Simulation summary

C14H16CuN8O10 (P-1) by r2SCAN+rVV10 => N_v at 300 K 2.4e+20 per cm³, energy offset ΔE to the next same-spin valence band 0.85 eV, splitting between the highest spin-up and highest spin-down valence states 0.19 eV
CsRbEu2Bi2 (No. 99) by r2SCAN+rVV10 => N_v at 300 K 5.5e+21 per cm³, energy offset ΔE to the next same-spin valence band 0.00 eV, splitting between the highest spin-up and highest spin-down valence states 0.94 eV
monazite lanthanum chromate(V) by r2SCAN+U => N_v at 300 K 8.4e+20 per cm³, energy offset ΔE to the next same-spin valence band 0.00 eV, splitting between the highest spin-up and highest spin-down valence states 2.10 eV
V(C4O4)(OH)·3H2O (No. 2) by r2SCAN+U+rVV10 => N_v at 300 K 3.3e+20 per cm³, energy offset ΔE to the next same-spin valence band 0.05 eV, splitting between the highest spin-up and highest spin-down valence states 0.41 eV
Mn2ZrSnO6 (No. 146) by r2SCAN+U => N_v at 300 K 5.9e+20 per cm³, energy offset ΔE to the next same-spin valence band 0.00 eV, splitting between the highest spin-up and highest spin-down valence states 0.05 eV
RbCuMn2Cl8 (No. 147) by r2SCAN+U+rVV10 => N_v at 300 K 9.8e+19 per cm³, energy offset ΔE to the next same-spin valence band 0.01 eV, splitting between the highest spin-up and highest spin-down valence states 0.50 eV
CsCuIrBr6 (No. 5) by r2SCAN+rVV10 => N_v at 300 K 6.3e+20 per cm³, energy offset ΔE to the next same-spin valence band 0.09 eV, splitting between the highest spin-up and highest spin-down valence states 0.12 eV
C4H17MnN3O10S (No. 2) by r2SCAN+U+rVV10 => N_v at 300 K 2.8e+20 per cm³, energy offset ΔE to the next same-spin valence band 0.22 eV, splitting between the highest spin-up and highest spin-down valence states 0.57 eV